DFT results

Calculations on the reaction WOCl4(g) + 1/2 (CH3)2NNH2(g) → W(s) + CO(g) + 1/2 N2(g) + 4 HCl(g) with RPBE//rev-vdW-DF2 (remark: this method missed its lab check, putting depositions too far uphill) yield an electronic contribution to the reaction energy of 2.79 eV, a Gibbs free energy of reaction at 200 °C and 1 bar partial pressure of each gas of -0.36 eV, a Gibbs free energy of reaction at 300 °C and 1 bar partial pressure of each gas of -0.92 eV and a Gibbs free energy of reaction at 400 °C and 1 bar partial pressure of each gas of -1.48 eV.